MoCl5 adsorbed on a full inhibitor layer of (dimethylamino)dimethyl(3,3,3-trifluoropropyl)silane (bound by SiMe2(C2H4CF3)(NMe2) → SiC6H13NF3* + CH3*; 1.3 per nm²), less one molecule per cell, on clean W(110) (1.48 nm² cell) was studied in optB88-vdW//r2SCAN+rVV10 (remark: not checked against measurements), where its molecular adsorption energy (negative if bound) equals -5.77 eV.
Within r2SCAN+rVV10, the reaction TiI4 → TiI3* + I* at a full inhibitor layer of aniline (bound by aniline → C6H6N* + ½ H2; 5.4 per nm²) on clean Cu(111) (1.48 nm² cell) (remark: not checked against measurements; from a constrained structure, not a true saddle; its electronic state is in doubt) is found to have a transition-state energy (relative to the separated reactants) of 3.62 eV, an activation barrier (from the adsorbed state) of 4.09 eV and a shift of the transition-state energy by the inhibitor (inhibited less uninhibited surface, each at its best site) of 6.66 eV.
Tetrakis(dimethylamido)hafnium adsorbed on a full inhibitor layer of p-toluidine (bound by toluidine + OH* → C7H8N* + H2O; 4.2 per nm²) on OH-terminated amorphous HfO₂ (6.7 OH nm⁻²) (1.19 nm² cell, gas at 10 Pa) was studied in transition-state theory on optB88-vdW//r2SCAN+rVV10 (remark: not checked against measurements; one patch of a glass that a learned potential made; with estimated vibrations), where its log10 of the equilibrium fractional coverage by the intact molecule, ignoring reactions (250 °C) equals -7.3.
The reaction O-H* + AlHMe2 → O-AlHMe* + CH4 (AlHMe2 = hydridodimethylaluminium) at a full inhibitor layer of (dimethylamino)trimethylsilane (bound by SiMe3(NMe2) + H* → SiC3H9* + C2H7N; 0.7 per nm²) on methylated a-SiO₂ (SiOCH model) with 2.8 Si-CH₃ and 1.4 OH per nm² (1.45 nm² cell, gas at 10 Pa) was studied in transition-state theory on ωB97M-V//r2SCAN+rVV10 (remark: not checked against measurements; one patch of a glass that a learned potential made; the slab may have a lower form; with estimated vibrations), where its log10 of the net rate per site in s⁻¹, ignoring competing reactions (150 °C) equals -9.5, its log10 of the net rate per site in s⁻¹, ignoring competing reactions (250 °C) equals -8.0 and its log10 of the net rate per site in s⁻¹, ignoring competing reactions (350 °C) equals -6.9.
The reaction Mo(C6H6)2 → C12H11Mo* + H* (by C-H scission) on Co native oxide surface model: wurtzite CoO(0001), 5.7 OH/nm², all bridging (1.40 nm² cell) was studied in rev-vdW-DF2//r2SCAN+rVV10 (remark: not checked against measurements; a structure isn't fully relaxed; this method nearly closes the oxide's gap), where its reaction energy (from the separated reactants to the adsorbed products) equals 0.59 eV.
Within transition-state theory on r2SCAN+rVV10, the reaction MoCl5 → MoCl4* + Cl* at a full inhibitor layer of octylphosphonic acid (bound by OctPO3H2 → OctPO3H2*; 4.5 per nm²) on amorphous Al2O3 with 7.2 OH per nm² (1.11 nm² cell, gas at 10 Pa) (remark: not checked against measurements; from a constrained structure, not a true saddle; one patch of a glass that a learned potential made; the reference layer relaxed to a lower form; the slab has a lower form; with estimated vibrations) is found to have a log10 of the prefactor of the reaction from the adsorbed state in s⁻¹ (400 °C) of 10.3 and a log10 of the rate constant of the reaction from the adsorbed state in s⁻¹ (400 °C) of -24.6.
Within transition-state theory on r2SCAN+rVV10, MoO2Cl2 adsorbed on a full inhibitor layer of pyridine (bound by pyridine → C5H4N* + ½ H2; 5.2 per nm²) on bare cubic TaN(100), distorted (1.54 nm² cell) (remark: not checked against measurements; the adsorbed precursor is ionized, so this holds only at about one per cell; the ideal slab's distortion is peculiar to this cell; the reference layer relaxed to a lower form; with estimated vibrations) is found to have a Arrhenius activation energy of molecular desorption (400 °C) of 1.08 eV, a log10 of the prefactor of molecular desorption in s⁻¹ (400 °C) of 16.4, a log10 of the rate constant of molecular desorption in s⁻¹ (250 °C) of 6.0, a log10 of the rate constant of molecular desorption in s⁻¹ (400 °C) of 8.3 and a log10 of the rate constant of molecular desorption in s⁻¹ (550 °C) of 9.8.
Within r2SCAN+rVV10, the reaction HfCp(NMe2)3 → C11H22HfN3* + H* (by C-H scission; HfCp(NMe2)3 = (cyclopentadienyl)tris(dimethylamido)hafnium) at a full inhibitor layer of butyltrihydroxysilane (bound by Si(nBu)(OH)3 → SiC4H11O3* + ½ H2; 5.1 per nm²) on clean Ru(0001) (1.57 nm² cell) (remark: not checked against measurements; from a constrained structure, not a true saddle) is found to have a transition-state energy (relative to the separated reactants) of 5.57 eV, an activation barrier (from the adsorbed state) of 6.28 eV and a shift of the transition-state energy by the inhibitor (inhibited less uninhibited surface, each at its best site) of 8.63 eV.
Within r2SCAN+rVV10, the reaction MoO2Cl2 → MoO2Cl* + Cl* at a full inhibitor layer of butanoic acid (bound by nPrCOOH → C4H7O2* + ½ H2; 5.6 per nm²) on clean TiN(100) (1.78 nm² cell) (remark: not checked against measurements; from a constrained structure, not a true saddle; its electronic state is in doubt) is found to have a transition-state energy (relative to the separated reactants) of 2.36 eV and a shift of the transition-state energy by the inhibitor (inhibited less uninhibited surface, each at its best site) of 6.31 eV.
The reaction MoO2(acac)2 → MoC10H14O5* + O* (MoO2(acac)2 = bis(acetylacetonato)dioxomolybdenum) on Si(100)-(2×1) with H-Si-Si-H surface dimers (one H per dimer atom) (2.36 nm² cell, gas at 10 Pa) was studied in transition-state theory on rev-vdW-DF2//r2SCAN+rVV10 (remark: this method missed its lab check on sticking probabilities), where its Arrhenius activation energy of the reaction from the adsorbed state (250 °C) equals 0.55 eV, its log10 of the rate constant of the reaction from the adsorbed state in s⁻¹ (250 °C) equals 6.2 and its log10 of the forward rate per site in s⁻¹, ignoring the reverse reaction (250 °C) equals -1.3.
The reaction MoCp2H2 → MoH(C5H5)2* + H* (MoCp2H2 = bis(cyclopentadienyl)dihydridomolybdenum) at a full inhibitor layer of acetic acid (bound by AcOH → C2H3O* + O* + ½ H2; 3.9 per nm²) on clean Mo(110) (1.54 nm² cell, gas at 10 Pa) was studied in transition-state theory on optB88-vdW//r2SCAN+rVV10 (remark: not checked against measurements; a higher saddle may lie on the way; a spectator ligand has slipped on or left its metal; with estimated vibrations), where its Arrhenius activation energy of the reaction from the adsorbed state (250 °C) equals 0.62 eV and its log10 of the rate constant of the reaction from the adsorbed state in s⁻¹ (250 °C) equals 5.7.
Within transition-state theory on r2SCAN+rVV10, the reaction N-H* + HfCl4 → N-HfCl3* + HCl at a full inhibitor layer of phenol (bound by phenol → C6H5O* + H*; 1.7 per nm²) on amorphous Si₃N₄ film surface with NH₂ and NH site densities of 4.3 and 4.3 nm⁻², respectively (1.16 nm² cell, gas at 10 Pa) (remark: not checked against measurements; its edge-sharing tetrahedra may be unusually reactive; one patch of a glass that a learned potential made; the slab has a lower form; with estimated vibrations) is found to have a log10 of the rate constant of desorption of the gaseous product in s⁻¹ (250 °C) of 5.9 and a log10 of the reaction probability per collision (250 °C) of 0.0.